(1 1 0)-oriented Y3PdCu2 surface (space group P4/mmm, tetragonal), film thickness 7.3 Å; mBEEF; density of states within about 0.2 eV of the Fermi energy: 0.793 states/eV per atom
(1 0 0)-oriented BaRuZnP surface (space group P4/nmm, tetragonal), film thickness 4.0 Å; BEEF-vdW; density of states within about 0.2 eV of the Fermi energy: 1.119 states/eV per atom
TiTa2Ge3Si3 (space group C2); r2SCAN+rVV10; density of states within about 0.2 eV of the Fermi energy: 0.240 states/eV per atom
La3Pt3P2, (001) surface slab, thickness ≈ 8 Å, indices referred to the ordered cell, Ag substituted for the outermost Pt; DFT-r2SCAN; density of states within about 0.2 eV of the Fermi energy: 0.645 states/eV per atom